- cubic PtAl2 (Fm-3m), one N atom captured by the Pt monovacancy: RPBE on rescaled r2SCAN geometries (remark: not checked against measurements; the lowest interstitial has a host atom off its site, which may take a high barrier to reach; in the undisturbed crystal it would dissolve less, bind to vacancies much more strongly and perhaps move faster) log10 of the vacancy-to-host-atom ratio at which half of the nitrogen is trapped at 100 °C -23.7, log10 of the vacancy-to-host-atom ratio at which half of the nitrogen is trapped at 400 °C -13.1, log10 of the vacancy-to-host-atom ratio at which half of the nitrogen is trapped at 800 °C -8.2